Simulation summary

## amorphous InGaZnO4, Zn atom (bonded to 4 O; 3.95 Å from the defect) at an O vacancy (charge +2; the missing O was bonded to 2 In, 1 Ga and 1 Zn; nearest metals In at 2.3 Å, Zn at 2.4 Å, In at 2.5 Å, Ga at 2.8 Å and Zn at 3.3 Å)
DFT-r2SCAN results
remark: not checked against measurements; a learned potential made the glass; without the cell's charged background, about 0.2 eV higher per unit of positive charge; with the core hole its sign may differ
Zn 1s BE shift (initial state only) vs. mean Zn BE of the defect-free film: 0.13 eV
change in the atom's initial-state Zn 1s binding energy on introducing the defect: 0.05 eV